r²SCAN run on La4As3O4 (Amm2) finished: atomic volume = 21.4 Å³ per atom
r²SCAN shifted to the HSE06 gap+SOC run on O6Se2Te (R3, #146) finished: ordinary refractive index at 589 nm = 2.65, index of refraction for c-polarized light (589 nm) = 2.20
r²SCAN run on 6H-perovskite Ba3O9Ru2Yb finished: CIE L* = 50, CIE 1976 a* coordinate = -2, colour coordinate b* = -2, C* (CIELAB color) = 3
r²SCAN run on Ag2BaIn10 (Fmmm, #69) (remark: metallic, and in good metals electrons carry most of the heat) finished: bulk modulus divided by modulus of rigidity = 3.45, longitudinal sound velocity = 2.86 km/s, S-wave velocity VS = 1.31 km/s, average speed of sound = 1.47 km/s, characteristic Debye temperature Θ = 148 K, theoretical minimum κL = 0.35 W/m-K